DFT results

Crystal & Symmetry & Method & Remark & Result \\
\hline
calcium indium gallium telluride (Ca$_2$In$_3$GaTe$_8$) & Pm & PBEsol & - & Voigt–Reuss–Hill shear modulus 14.53 GPa; VRH-averaged elastic modulus E 37.28 GPa; Poisson's ratio ν$_H$ in the Hill approximation 0.283; longitudinal sound velocity v$_l$ (polycrystalline) 2.934 km s⁻¹; polycrystalline transverse sound velocity 1.615 km s⁻¹ \\
K5Li3O4 & P-43m & r²SCAN & doubtful: the cell and its end members may not have kept one structure & mixing energy relative to Li$_2$O and K$_2$O in the Fm$\bar{3}$m structure 346.0 meV atom⁻¹ \\